BCTa4 (P4/mcc) by optB88-vdW (remark: doubtful: it includes the strain energy of another functional's geometry) → energy relative to the I422 ordering -12.91 meV atom⁻¹
Ag2CsF6Rb (P4/mmm), P4/mmm atomic arrangement with 33% mixed pairs by revTPSS (remark: doubtful: it includes the strain energy of another functional's geometry) → energy relative to the I422 ordering -0.391 meV atom⁻¹